{"compound": "h-BN", "space_group": "P63/mmc", "system": "N on B's site next to a vacancy of B, at the measured lattice, charge 0, spin 1/2, about Cs symmetry, nucleus: B with 3 N at 1.39 to 1.47 Å, 1.39 Å from the atom with the most spin", "method": "HSE06", "¹¹B quadrupolar coupling constant C_Q [MHz]": 3.64, "EFG asymmetry parameter η": 0.32, "∫(ρ↑ − ρ↓) dV over the atom's Voronoi cell [electrons]": -0.004, "PAW-sphere s spin population of the atom [electrons]": -0.002, "net p-electron spin within the atom's projector augmented-wave sphere [electrons]": -0.009}